Simulation summary

Within binary-encounter-Bethe (BEB) theory on Hartree-Fock orbitals with an ωB97M-V threshold, gaseous Ir(MeCp)(C2H4) (name: (ethylene)(methylcyclopentadienyl)iridium) (remark: not checked against measurements; Hartree-Fock's electronic state may differ from DFT's) is found to have a total electron-impact ionization cross section at 50 eV of 23.9 Å², a total electron-impact ionization cross section at 70 eV of 25.1 Å², a total electron-impact ionization cross section at 100 eV of 24.4 Å², a total electron-impact ionization cross section at 200 eV of 19.4 Å², a total electron-impact ionization cross section at 500 eV of 11.4 Å² and a total electron-impact ionization cross section at 1000 eV of 6.89 Å². N on O's site in amorphous Ga-Zn oxide (Ga:Zn = 2:1) (at an O site originally bonded to Ga at 1.85 Å, Ga at 1.92 Å, Zn at 2.20 Å, Zn at 2.24 Å, Fermi level at the conduction band minimum, against ½N2 and ½O2) was studied in DFT-HSE06 (remark: a learned potential made the glass; not checked against measurements, and a related check on crystals missed; a single hole may be bound too weakly; one site in one model; may include the glass's own relaxation), where its formation energy (charge 0) equals 4.83 eV.